DFT results

SCAN0 predicts that cubic ReSTe [F-43m, No. 216] (-3% uniaxial strain along [110]) (remark: doubtful: the step to a band edge, which was taken from another method's bands, may not hold here) has a computed band gap of 0.96 eV.
PBEsol+SOC predicts that PbCrF6 [R-3m] has a computed band gap of 0.00 eV.
HSE06 hybrid DFT predicts that CrBiSe2 [R-3m] (on the lattice of CrBiS2) has a computed band gap of 0.00 eV.
DFT (PBEsol) gives hexagonal LaGdNi4Ga2 [P-6m2, No. 187] (at 4 GPa) a computed band gap of 0.00 eV.
TASK gives CdHgZn2Te4 [Pmm2] (Pm order with 62% unlike pairs) a computed band gap of 1.50 eV.
AM05+SOC gives hexagonal Mn2Ge [P-62m, No. 189] a computed band gap of 0.00 eV.
MN12-SX predicts that Na2LiCoH6 [Fm-3m] has a computed band gap of 5.15 eV.
HSE06 hybrid DFT predicts that tetragonal La3Si2C2 [I4/mmm, No. 139] has a computed band gap of 0.00 eV.